compound, space group, case, method, remark, N↑ − N↓ in the atom's Voronoi cell [electrons], s-projected spin magnetization within the atom's PAW sphere [electrons]
diamond cubic Si, "Fd-3m, #227", "C-Zn pair (C_i–Zn_Si), charge -1, spin 1/2, about C2v symmetry, nucleus: Si with 4 Si at 2.36 to 2.37 Å, 4.99 Å from the atom with the most spin, mean of 4 alike", HSE06, "a lower, rearranged state exists", 0.002, 0.001